formula	case	functional	remark	result
an As dangling bond (backed by one Al, one Ga and one In) near the interface of Al2O3 on As-terminated In0.5Ga0.5As(001)	1.1 Å into the In0.5Ga0.5As from interface 1, the upper As-terminated (001) face of In0.5Ga0.5As against Al2O3, total charge 0, reaction: among the atoms of As• + H2O, a step that breaks O-H and forms As-H	r2SCAN+rVV10	one path at one site in one model; a more direct path may be much lower; may include a change elsewhere in the stack; not checked against measurements	activation energy of the forward reaction 0.35 eV
the gas-phase dissociative ionization e⁻ + LaMe → La + CH3⁺ + 2 e⁻	-	B2GP-PLYP-D3(BJ)//ωB97X-D3(BJ)	not checked against measurements; spin-contaminated; an atom's spin-orbit lowering may be too small	thermodynamic threshold (T = 0 K) 12.44 eV